First-principles data

Formula	Symmetry	Theory	Remark	ΔE$_{mix}$ vs. F$\bar{4}$3m BAs and F$\bar{4}$3m AlAs [meV per atom]
AlBAs$_{2}$	P$\bar{4}$m2	GGA-PBE	doubtful: the cell and its end members may not have kept one structure	215.4